Q: What does DFT (PBEsol) give for a neutral native aluminum interstitial in trigonal Al3Ga2InN6 (P3m1) (simulation box of 48 atoms)?
A: The net magnetic moment of the simulation cell (spin only) is 1 μB and the maximum local spin moment is 0.058 μB.

Q: What does DFT-LDA give for a neutral magnesium monovacancy in orthorhombic magnesium germanium nitride (Pna21) (simulation box of 32 atoms)?
A: The net magnetic moment of the simulation cell (spin only) is 2 μB and the maximum local spin moment is 0.268 μB.